Relaxed structures from a DFT study of a free-standing (100) film of 8 cation layers cut from tetragonal (P42/nmc) HfO2; indexed on a 3.6 × 3.6 × 5.2 Å cell, 2×1 cell, bare

They can include metastable forms, forms that only their symmetry keeps from distorting, and reference structures, such as a clean host or a free molecule. Many lattices were held, and may come from another functional. Learned potentials proposed many of the starting structures, and made any amorphous part.

A film (32 Hf and 64 O atoms), relaxed in r2SCAN+rVV10:
96
Lattice="10.3141 0 0 0 7.1306 0 0 0 29.1" pbc="T T F"
O 7.796 0.087 6.994
O 2.399 1.817 8.339
Hf 7.581 7.108 8.744
O 1.187 5.414 8.819
O 3.646 5.38 8.889
O 8.887 1.979 9.046
O 8.85 5.18 8.994
O 6.343 5.296 8.973
Hf 2.386 7.064 9.042
Hf 2.364 3.694 9.055
O 6.286 1.791 9.177
Hf 7.561 3.602 9.312
O 0.912 3.421 10.39
O 0.985 0.226 10.455
Hf 4.977 5.352 10.466
Hf 10.148 5.398 10.503
O 3.658 0.213 10.596
O 3.644 3.371 10.582
Hf 9.961 1.802 10.711
O 8.782 7.111 10.721
Hf 5.275 1.722 10.918
O 8.748 3.627 10.976
O 6.2 3.683 10.977
O 6.132 6.961 11.097
O 1.707 5.375 11.959
Hf 2.513 0.066 12.495
O 1.467 1.837 12.487
Hf 2.596 3.607 12.535
O 4.212 5.27 12.451
O 9.369 5.475 12.532
Hf 7.775 7.062 12.516
O 9.152 1.726 12.594
O 4.006 1.798 12.617
O 6.611 1.769 12.585
Hf 7.676 3.541 12.722
O 6.855 5.333 13.044
O 1.023 3.703 14.114
O 1.027 7.054 14.083
Hf 0.034 1.84 14.304
Hf 5.076 1.784 14.349
O 3.564 3.653 14.314
Hf 5.144 5.328 14.295
O 3.593 7.049 14.279
O 8.786 0.009 14.416
O 8.787 3.566 14.401
Hf 10.178 5.363 14.386
O 6.117 0.067 14.505
O 6.179 3.471 14.524
O 1.583 1.753 15.831
Hf 2.576 7.128 16.034
O 4.095 1.917 16.137
O 9.3 1.899 16.136
O 4.046 5.268 16.138
O 1.446 5.444 16.113
Hf 7.706 7.096 16.098
Hf 2.586 3.595 16.213
O 9.177 5.25 16.192
O 6.633 5.386 16.208
Hf 7.696 3.544 16.287
O 6.722 1.701 16.383
O 0.911 3.529 17.539
O 3.696 0.042 17.745
O 6.073 3.581 17.729
O 8.85 0.023 17.823
Hf 5.175 1.78 17.917
Hf 0.005 5.333 17.901
Hf 5.109 5.317 17.88
O 1.09 0.068 17.979
Hf 10.199 1.823 17.96
O 3.553 3.597 18.082
O 8.751 3.533 18.16
O 6.202 7.072 18.159
Hf 2.561 0.049 19.516
O 6.669 1.912 19.643
O 1.481 1.977 19.647
O 1.513 5.213 19.566
Hf 7.715 7.085 19.606
O 4.071 1.592 19.819
O 6.691 5.166 19.759
O 4.082 5.606 19.806
O 9.274 5.571 19.812
O 9.233 1.545 19.864
Hf 2.822 3.588 20.097
Hf 7.945 3.536 20.175
O 1.684 0.004 21.295
Hf 0.318 5.434 21.332
O 6.821 0.022 21.383
Hf 0.282 1.708 21.372
Hf 5.463 1.708 21.359
Hf 5.388 5.457 21.38
O 4.286 3.607 21.469
O 9.448 3.565 21.504
O 1.547 3.658 21.691
O 6.693 3.404 21.776
O 9.757 0.008 22.106
O 4.538 7.124 22.098

A film (32 Hf and 64 O atoms), relaxed in r2SCAN+rVV10:
96
Lattice="10.3141 0 0 0 7.1306 0 0 0 27.9" pbc="T T F"
O 3.055 5.146 6.977
O 8.212 5.146 6.977
O 0.681 1.056 7.288
O 5.838 1.056 7.288
O 3.153 1.74 7.72
O 8.31 1.74 7.72
Hf 2.13 6.857 7.749
Hf 7.287 6.857 7.749
Hf 2.208 3.593 7.83
Hf 7.365 3.593 7.83
O 0.809 5.264 7.872
O 5.966 5.264 7.872
Hf 4.782 1.456 8.928
Hf 9.939 1.456 8.928
O 0.708 3.159 9.223
O 5.865 3.159 9.223
O 3.612 6.707 9.196
O 8.769 6.707 9.196
O 3.349 3.806 9.477
O 8.506 3.806 9.477
O 1.086 0.034 9.633
O 6.243 0.034 9.633
Hf 5.007 5.13 9.602
Hf 10.164 5.13 9.602
O 3.998 1.404 10.988
O 9.155 1.404 10.988
O 1.287 5.063 11.052
O 6.444 5.063 11.052
Hf 2.506 7.073 11.175
Hf 7.663 7.073 11.175
Hf 2.647 3.527 11.451
Hf 7.804 3.527 11.451
O 3.869 5.49 11.453
O 9.026 5.49 11.453
O 1.572 1.839 11.637
O 6.729 1.839 11.637
O 4.328 3.383 12.607
O 9.485 3.383 12.607
Hf 5.121 1.559 12.879
Hf 10.279 1.559 12.879
O 1.322 6.88 12.931
O 6.479 6.88 12.931
Hf 0.008 5.265 13.1
Hf 5.165 5.265 13.1
O 1.72 4.011 13.274
O 6.877 4.011 13.274
O 3.904 7.122 13.332
O 9.061 7.122 13.332
O 1.079 1.747 14.617
O 6.236 1.747 14.617
Hf 2.453 0.188 14.844
Hf 7.61 0.188 14.844
O 4.099 4.893 14.809
O 9.256 4.893 14.809
O 3.649 2.029 14.898
O 8.806 2.029 14.898
Hf 2.442 3.687 15.134
Hf 7.599 3.686 15.134
O 1.408 5.627 15.284
O 6.565 5.627 15.284
O 3.941 7.035 16.351
O 9.098 7.035 16.351
Hf 5.002 1.853 16.452
Hf 10.159 1.853 16.452
O 1.005 3.487 16.543
O 6.162 3.487 16.543
Hf 5.051 5.266 16.727
Hf 10.208 5.266 16.727
O 1.498 0.639 16.788
O 6.655 0.638 16.788
O 3.679 3.676 17.02
O 8.836 3.676 17.02
O 1.421 5.451 18.268
O 6.578 5.451 18.268
Hf 2.682 0.248 18.359
Hf 7.839 0.248 18.359
O 4.451 1.41 18.422
O 9.608 1.41 18.422
O 4.038 5.744 18.635
O 9.195 5.744 18.635
O 1.925 2.198 18.92
O 7.082 2.198 18.92
Hf 2.83 3.968 19.048
Hf 7.987 3.968 19.048
O 1.68 0.098 20.078
O 6.837 0.098 20.078
Hf 0.287 1.741 20.112
Hf 5.444 1.742 20.112
O 4.519 3.617 20.147
O 9.677 3.617 20.147
Hf 0.355 5.66 20.143
Hf 5.512 5.66 20.143
O 1.821 4.422 20.688
O 6.978 4.421 20.688
O 4.548 0.186 20.923
O 9.705 0.186 20.923
